r2SCAN+rVV10 predicts that a short-circuited RhAl(110)/ZrO2(001)/RhAl(110) capacitor with a ferroelectric Pca2_1 film (8 cation planes thick, CsCl-type RhAl strained to fit the film, abrupt single-domain model, polarization counted from cubic fluorite, polarized from bottom to top, with one O moved from the film's outermost layer into the electrode at the bottom interface, one per 80 Å², neutral cell, planes counted from the interface that the polarization points away from) (remark: not checked against measurements; the moved atom left the layer that it was put in) has a mean cation Bader charge in cation plane 1 of 2.52 e, a mean cation Bader charge in cation plane 2 of 2.67 e, a mean cation Bader charge in cation plane 3 of 2.68 e, a mean cation Bader charge in cation plane 4 of 2.68 e, a mean cation Bader charge in cation plane 5 of 2.68 e and a mean cation Bader charge in cation plane 6 of 2.68 e.

r2SCAN+rVV10 gives a shorted capacitor of wurtzite Al0.67Sc0.33N (0001) on Pt(111) and under Ti(0001) (8 cation planes thick, ordered alloy with zigzag chains of the rarer cation, fcc Pt and hcp Ti strained to fit the film, single domain, polarized away from the top interface, planes counted from the interface that the polarization points away from) (remark: not checked against measurements; an electrode reconstructed; an interface reacted) a mean cation Bader charge in cation plane 1 of 0.61 e, a mean cation Bader charge in cation plane 2 of 2.22 e, a mean cation Bader charge in cation plane 3 of 2.22 e, a mean cation Bader charge in cation plane 4 of 2.22 e, a mean cation Bader charge in cation plane 5 of 2.23 e and a mean cation Bader charge in cation plane 6 of 2.23 e.